Simulation summary

| crystal | space group | system | theory | remark | total magnetic moment per atom [Bohr magnetons per atom] |
|---|---|---|---|---|---|
| TiWSi2O8 | Imm2 | - | HISS | - | 0.17 |
| MnCoP4 | P2/m | using the MnRuP4 cell parameters | DFT-PBEsol | - | 0.13 |
| Co5Pt | Cmmm | - | PBEsol+SOC | - | 1.42 |
| CoPt8 | I4/mmm | at a pressure of 15 GPa | DFT-r2SCAN | doubtful: two programs disagree under PBEsol | 0.44 |